Calculated properties

formula	system	method	remark	result
M-phase (P21/c) HfO2 (111) film with 5 layers of metal ions and vacuum on both sides	49 Å² surface cell, 2 H2O added to each of the top and bottom faces	r2SCAN+rVV10	not checked against measurements; sensitive to the arrangement of H; the k-mesh can miss a band edge	ionisation energy (mean of both faces) 6.83 eV; electron affinity (mean of both faces) 2.13 eV; theoretical band gap (counting any surface states) 4.70 eV
vacuum-separated ZrO2 (100) slab containing 8 cation planes and constructed from the tetragonal structure (space group P42/nmc)	indices referred to a 3.6 × 3.6 × 5.2 Å cell, 1 × (2 N substituting for 3 O) per 37 Å² surface cell on each side	r2SCAN+rVV10	not checked against measurements; it may have no barrier to the lower form; only metastable; the k-mesh can miss a band edge	ionisation energy (mean of both faces) 5.67 eV; electron affinity (mean of both faces) 2.02 eV; theoretical band gap (counting any surface states) 3.64 eV
M-phase (P21/c) Hf0.5Zr0.5O2 (001) film with 6 layers of metal ions and vacuum on both sides	cations ordered in alternating Hf and Zr planes, 1 HF per surface, in-plane cell area 27 Å²	HSE06 on r2SCAN+rVV10 geometries	not checked against measurements; sensitive to the arrangement of H; the k-mesh can miss a band edge	ionisation energy (face with the higher vacuum level) 8.68 eV; ionisation energy (face with the lower vacuum level) 8.58 eV; electron affinity (face with the higher vacuum level) 3.13 eV; electron affinity (face with the lower vacuum level) 3.03 eV; theoretical band gap (counting any surface states) 5.55 eV